{"compound": "monoclinic Tl₃U₂TiSe₆", "space_group": "No. 12", "method": "r2SCAN+rVV10", "Fermi-level DOS including spin-orbit effects [per eV per atom]": 0.29}
{"compound": "monoclinic CuTe₂Se₂", "space_group": "No. 15", "method": "r2SCAN+rVV10", "Fermi-level DOS including spin-orbit effects [per eV per atom]": 0.38}
{"compound": "orthorhombic PtCu₂Au₂", "space_group": "No. 65", "method": "DFT-r2SCAN", "Fermi-level DOS including spin-orbit effects [per eV per atom]": 0.35}
{"compound": "hexagonal HfNiP", "space_group": "No. 194", "method": "DFT-r2SCAN", "Fermi-level DOS including spin-orbit effects [per eV per atom]": 0.50, "binding energy per atom relative to free atoms (SOC included) [eV per atom]": 5.81}